Task: estimate the DD-PBE0 on HSE06 geometries result for Hf on Ge's site next to N on O's site in α-quartz GeO2 [P3121] (charge +1, spin 1, about C1 symmetry, nucleus: O with 1 Ge at 1.73 Å and 1 Hf at 1.92 Å, 2.82 Å from the atom with the most spin).
Answer: isotropic ¹⁷O hyperfine constant A_iso -4.63 MHz, axial component of the ¹⁷O hyperfine tensor, (A∥ − A_iso)/2 -1.91 MHz, ¹⁷O quadrupole coupling constant -4.92 MHz and net unpaired spin inside the atomic Voronoi polyhedron 0.021 electrons

Task: estimate the HSE06-D3//r²SCAN+rVV10 result for N2O adsorbed at the bare (10-10) facet of GaN (coverage 1.01 per nm², intact) (remark: not checked against measurements).
Answer: electronic adsorption energy ΔE_ads, exothermic negative -1.21 eV

Q: What does r²SCAN+rVV10 + harmonic transition-state theory on rescaled r²SCAN geometries and vibrations give for B_i diffusion in Ni2Si [Pnma] (in the slowest direction, along [100]) (remark: not checked against measurements; most of the impurity would be trapped at vacancies, so a measured diffusivity would be lower; reaching this path from the most stable site may cost more)?
A: The log₁₀[D(100 °C)/(m² s⁻¹)] is -20.0, the log₁₀[D(400 °C)/(m² s⁻¹)] is -13.8, the log₁₀[D(800 °C)/(m² s⁻¹)] is -10.9, the apparent activation energy of the diffusion coefficient at 400 °C is 1.03 eV and the log10 of the diffusion pre-exponential factor D_0 (m²/s) at 400 °C is -6.0.

Task: estimate the DFT (r2SCAN) result for an extra Co atom in amorphous MgSiO3 (charge +1, Fermi level at mid-gap, mean over cells' lowest sites) (remark: not checked against measurements; a learned potential made the glass; the glass settled further in some cells).
Answer: solution energy relative to bulk Co 1.36 eV and solution energy relative to an isolated Co atom -3.27 eV

Task: estimate the LAK ΔSCF on r²SCAN geometries result for an O atom (neighbours Ga at 1.84 Å (which has 4 O), Zn at 1.99 Å (3 O), Ga at 2.17 Å (5 O), Zn at 2.24 Å (3 O); 2.89 Å from the defect) at an O vacancy holding one H (charge -1; as H on metal; the missing O was bonded to 1 Ga and 2 Zn; nearest metals Ga at 1.7 Å, Zn at 2.0 Å, Zn at 2.3 Å, Zn at 2.8 Å and Ga at 3.6 Å) in amorphous Ga-Zn oxide (Ga:Zn = 1:1) (remark: not checked against measurements; a learned potential made the glass; it may ionize in a larger cell; metals trap two of the electrons; without the cell's charged background, about 0.2 eV higher per unit of positive charge).
Answer: O 1s core-level shift (CLS) from the mean O binding energy in the pristine film -0.22 eV

Task: estimate the LAK on r²SCAN+rVV10 geometries result for chlorine-doped 2H-MoS2 (P63/mmc) at a doping level of 3.7×10²⁰ atoms/cm³ (1% S-site substitution) (bulk layered crystal, periodic array of neutral dopants, at the undoped r2SCAN+rVV10 lattice, site symmetry m, no spin-orbit coupling) (remark: not checked against measurements; another form is close in energy, and other methods may prefer it).
Answer: electron–dopant scattering potential (rms matrix element × cell volume) for states 0.79 Å⁻¹ apart and 0.01 eV from the band edge 45 eV Å³

Q: What does r²SCAN ΔSCF on r²SCAN+rVV10 geometries give for a C atom (in C12H33HfN4, which has no bond to the surface; bonded to 2 H, N and C; C-N 1.50 Å, C-C 1.51 Å; one of 3 alike) of reacted Hf(NEtMe)4 (turned into C12H33HfN4 (with H from the slab, with no bond to the surface)) on Ru(0001), with a full layer of H in fcc hollows (coverage 0.63 per nm²) (remark: its lab check passed, but had no case like this; other products may be lower; the hole is probably overscreened in this small cell)?
A: The C 1s binding energy (referenced to the Fermi level, calibrated to one measured line) is 286.67 eV.

Task: estimate the r²SCAN+rVV10 result for ZnO, layered hexagonal, buckling suppressed by constraint, Mn dopant on 33.3% of cation sites (stress-free, one quasi-random Zn32Mn16O48 cell) (remark: not checked against measurements).
Answer: cell length a 3.477 Å and c-axis lattice parameter 4.446 Å

Task: estimate the r²SCAN+rVV10 result for the etch step *SnBr + HBr(g) → *SnBr-Br + H (on 1 O) (HBr splitting its H-Br bond; once the site has reacted with 1 HBr) on bare rutile SnO2(110) (1.29 nm² cell) (remark: sensitive to the slab's thickness).
Answer: slab valence band maximum (VBM) including surface states, relative to vacuum, before reaction -7.74 eV and pre-reaction lowest unoccupied energy level of the slab with respect to vacuum -6.35 eV

Q: What does HSE06-D3(BJ)//r²SCAN+rVV10 give for the reaction Ca* + NbF5(g) → [1 Nb in Ca's place, with 3 F adsorbed]* + CaF2(g) at a top Ca atom (originally bonded to 5 O) on clean CaO(100) surface (1.37 nm² cell) (remark: not checked against measurements)?
A: The ΔE_conv is -1.85 eV.

Q: What does TASK give for an O vacancy with 2 N in place of 2 O beside it near the interface of amorphous SiO2 on amorphous InGaZnO4 (model 2) (1.3 Å into the amorphous InGaZnO4 from interface 2) (remark: one site in one model; the defect moves or rebonds away from this site; includes a wider rearrangement of the stack; an unsure charge correction; the same calculation in HSE06 missed its lab check)?
A: The trap energy E_T − E_V for the +5/0 transition, with respect to the a-InGaZnO4 valence band is 1.08 eV.

Q: What does HISS give for C replacing O complexed with a Cu interstitial in quartz (SiO2) [P3221] (net spin 1 μB at charge 0 and 0 μB at charge -1, in a metastable form at charge 0) (remark: one vibration describes it poorly; such values missed their lab check)?
A: The Huang-Rhys parameter for charge state 0, from the relaxed geometry of charge state -1 is 45, the 1D effective phonon energy ħΩ, charge 0, 0/-1 CCD is 27 meV, the Huang-Rhys parameter for charge state -1, from the relaxed geometry of charge state 0 is 40, the 1D effective phonon energy ħΩ, charge -1, 0/-1 CCD is 26 meV, the free-to-bound emission linewidth at 0 K (electron capture in charge state 0) is 0.50 eV and the PL FWHM (0 K, hole capture, initial charge -1) is 0.50 eV.

Q: What does r²SCAN+rVV10 give for polar orthorhombic (Pca21) ZrO2 with Mg on 6.25% of the cation sites and Ta on 12.5% of the cation sites (stress-free, one quasi-random Zr26Ta4Mg2O64 cell, uniform polarization reversal through the tetragonal structure) (remark: not checked against measurements)?
A: The ferroelectric switching energy barrier is 38.1 meV per formula unit, the energy of the switched state relative to the initial state, with the dopant sites unchanged is -6.8 meV per formula unit and the P_s along c (ΔP/2) is 51.9 μC/cm².

Q: What does r²SCAN on r²SCAN+rVV10 geometries give for the reaction Si-Si + CH3OH → Si-OCH3 + H-Si of one molecule with one Si-Si bond in hydrogenated amorphous Si network (H12Si108) in which 10% of the atoms are H (at one 2.45 Å bond picked for a low transition state, with the attacked Si bonded to 1 H and 3 Si, and the leaving Si to 4 Si at angles of 109°, 119° and 122° to the bond) (remark: barely checked against measurements; a learned potential made the glass; some cells of the glass have a lower form; probably about 0.2 eV too low, to judge by coupled cluster on molecules)?
A: The energy of the activated complex relative to the free gas and the bare glass is 1.02 eV.

Task: estimate the r²SCAN+rVV10 result for an O vacancy near the interface of amorphous HfO2 on monolayer WS2 (6.1 Å into the amorphous HfO2 from interface 2, at a site bonded to 3 Hf) (remark: one site in one model; one charge is only metastable; a nearby site is lower; a lower state of another sort isn't counted; not converged with the cell's size; a lower structure may be missing; the same calculation in HSE06 missed its lab check).
Answer: (+2/+1) charge transition level above the VBM of monolayer WS2 2.92 eV and (+2/0) charge transition level above the VBM of monolayer WS2 2.65 eV

Q: What does DFT (r2SCAN) give for the recoil ejection of F from the surface of initially bare Mo(110), then modified (added F: 3.6 per nm²) (kick along the outward normal to the F atom, which has 3 F-Mo bonds to the surface and is outermost, 0.84 nm² cell at 0 K)?
A: The mean F-Mo bond length between it and the substrate before the kick is 2.25 Å, the net Bader charge of the kicked fluorine atom prior to recoil is -0.73 e and the mean Bader charge ⟨q_Mo⟩ of its bonding partners before the recoil is 0.17 e.

Task: estimate the HSE06-D3(BJ)//r²SCAN+rVV10 result for the reaction La(PEt3)* + 3 F* → La vacancy + LaF3(PEt3)(g) at a top La atom (originally bonded to 9 F) on (0001)-oriented LaF3 surface (1.33 nm² cell) (remark: not checked against measurements).
Answer: ΔE_des of the etch product 6.08 eV

Q: What does r²SCAN with semicore states give for an O atom (bonded to 2 In and 1 Ga at 1.88 to 2.13 Å) in amorphous In-Ga-O with In:Ga = 3:1 (defect-free, quenched sample 8) (remark: such values missed their lab check; a learned potential made the glass)?
A: The C_Q (e²qQ/h) of ¹⁷O is 3.49 MHz.

Q: What does DFT (r2SCAN) give for a Ga vacancy near the interface of SiO2 on polar GaN (3.9 Å into the GaN from interface 2, the N face, (000-1), of GaN against SiO2, at a site bonded to 4 N, Fermi level at the VBM of GaN, against α-Ga) (remark: one site in one model; the defect moves or rebonds away from this site; not converged with the cell's size; not checked against measurements)?
A: The defect formation energy E_f for q = +2 is 6.75 eV.

Q: What does hybrid DFT (HSE06) give for Mn replacing Hf in HfZrO4 [P-1] (an ordered alloy) (remark: this method missed its lab check)?
A: The q_min (lowest stable charge state) is -2 e.

Task: estimate the r²SCAN+rVV10//rev-vdW-DF2 result for the surface step SiH4* + Cl* → SiH3* + HCl* on Si-terminated tetragonal MoSi2(112) with 4.8 Cl per nm² already adsorbed (1.24 nm² cell) (remark: the same calculation in rev-vdW-DF2 missed its lab check on clean surfaces' barriers; the surface itself rearranges; the layer rearranges into a higher form than its reference, and a lower one may exist).
Answer: E_a relative to separately adsorbed reactants 1.50 eV, reverse barrier height, E_b,rev, from products at infinite separation on the surface 0.87 eV and coverage-induced shift of the transition-state energy from its clean-surface value, both relative to the gas phase 0.58 eV

Task: estimate the LAK on r²SCAN geometries result for an O atom (bonded to 4 Zn; 3.52 Å from the defect) at an O vacancy (charge +2; the missing O was bonded to 1 In and 3 Zn; nearest metals Zn at 1.9 Å, Zn at 2.3 Å, Zn at 2.4 Å, In at 2.5 Å and In at 3.3 Å) in amorphous In-Zn-O with In:Zn = 2:1 (remark: such values missed their lab check; a learned potential made the glass).
Answer: C_Q (e²qQ/h) of ¹⁷O 2.56 MHz

Q: What does r²SCAN+rVV10 with HSE06 band edges give for a Fe interstitial in tellurobismuthite (Bi2Te3) (remark: a lower state may be missing; spin-orbit coupling matters here, and is left out; less sure for a partly filled d or f shell; this method missed its lab check)?
A: The transition level ε(2+/+) measured from the VBM is 0.56 eV and the transition level ε(2+/+) measured down from the CBM is 0.28 eV.

Q: What does DFT (r2SCAN) give for N at a substitutional site complexed with an O interstitial in Ge (at the measured lattice, charge +1, Cs symmetry, local vibrational mode: the 5th highest of 5)?
A: The harmonic vibrational wavenumber is 368 cm⁻¹ and the localised-mode wavenumber in the harmonic approximation for ¹⁵N rather than ¹⁴N on the defect's N site is 357 cm⁻¹.